Calculated properties

Formula	Symmetry	Case	Theory	Lattice constant a [Å]	Lattice constant c [Å]	Density [g/cm³]	Mean distance to the nearest neighbour [Å]	Shortest distance from W to its first shell of neighbours [Å]	Longest distance from W to its first shell of neighbours [Å]
WNbS₄	P-6m2	(0001)-plane biaxial strain: +1.6%	rev-vdW-DF2	3.295	12.18	5.873	2.457	2.443	2.443